{"compound": "asymmetric 50.1° grain boundary (2 -3 0)/(-2 8 -7) (Σ39) in bcc W", "method": "r²SCAN + Landauer transport", "remark": "this method missed its lab check", "specific resistance (resistance × area) [fΩ m²]": 1.67, "average electron reflection coefficient, incident from the (2 -3 0) grain [%]": 58.3, "average electron reflection coefficient, incident from the (-2 8 -7) grain [%]": 57.6, "area-normalized Landauer conductance [×10¹⁵ S/m²]": 0.3471}
{"compound": "Σ75 (7-51)[11-2] symmetric tilt grain boundary in fcc Ir", "method": "PBEsol+SOC + Landauer transport", "remark": "the same calculation in r2SCAN missed its lab check", "specific resistance (resistance × area) [fΩ m²]": 0.497, "1 − T̄ (T̄ = mean electron transmission probability) [%]": 49.0, "area-normalized Landauer conductance [×10¹⁵ S/m²]": 0.9869}